Simulation summary

Within PET-MAD-S 1.6 (machine-learned potential), substitutional germanium on the arsenic site (Ge_As) in Al₃PAs₂ (Imm2) (1 in 10) is found to have a ΔE_sub of 2.12 eV.

A neutral copper-on-nickel antisite (Cu_Ni) in intermetallic NiCu (P4/nmm) (32-atom cell) was studied in WC (remark: doubtful), where its DOS within ~0.4 eV of EF equals 0.908 states/eV per atom, its spin polarisation near the Fermi level equals -38.05 % and its net magnetic moment of the simulation cell (spin only) equals 5.33 μB.

Within r²SCAN+rVV10, substitutional antimony on the selenium site (Sb_Se) in HfSn₂S₅Se (P3m1) (1 in 4) (remark: doubtful) is found to have a net magnetic moment of the simulation cell (spin only) of 0.272 μB and a largest single-site spin moment (m_max) of 0.060 μB.

The (11-20) face of GaAlNP (P3m1) (5.2 Å film) was studied in HSE06, where its computed bandgap energy equals 2.13 eV.